HSE06 predicts that a neutral Rh vacancy defect in Rh2MgSi in Cmcm, #63 (24-atom cell, from the pure elements) (remark: doubtful: it includes the strain energy of another functional's geometry) has a defect formation enthalpy ΔHf of 2.25 eV.
PBEsol gives Ru2Co3 in P3m1 a density of states N(E) averaged over approximately EF ± 0.4 eV of 1.089 states/eV per atom, a spin polarisation of the electronic states near the Fermi level of -18.39 % and a largest local magnetic moment (spin contribution) of 1.683 μB.
r²SCAN gives AgMgCa4 in P4/mmm, #123 a heat of formation of -0.11 eV/atom.
PBEsol gives Tl2Li4ICl5 in I-42m, #121 (remark: doubtful) a harmonic mean of the directional hole effective masses of 1.645 m₀.
LDA predicts that the (110) surface of IrNiO4 in I41md (6.6 Å film) has a density of states N(E) averaged over approximately EF ± 0.2 eV of 0.792 states/eV per atom and a largest local magnetic moment (spin contribution) of 0.004 μB.
SCAN+rVV10 gives the (111) surface plane of L12-ordered Pt3Co (8.8 Å film) (remark: doubtful: it includes the strain energy of another functional's geometry) a specific surface energy of 1.65 J m⁻².
vdW-DF2 predicts that the (010) surface plane of Mo2N3 in Cm, #8 (8.5 Å film) (remark: doubtful: it includes the strain energy of another functional's geometry) has a specific surface energy of 2.06 J m⁻².
PET-MAD-S 1.6 (machine-learned potential) gives a substitutional Na impurity at the Zr site in ZrHfB4 in P6/mmm, #191 (1 in 4) a substitutional energy of 3.94 eV.